DFT results

We ran r2SCAN+rVV10 on Ba3SnO [P63/mmc] and found that its formation energy is -1.65 eV per atom. When Al₂TiTe₅ [C2/m] is calculated with r2SCAN+rVV10 (remark: the magnetic order is undecided), the largest atomic moment is 0.17 μB, the magnetisation is 0.00 T, the size of the spin polarisation at Fermi level is 0.00 % and the lead of parallel spins over the best other order is -1 meV per magnetic atom.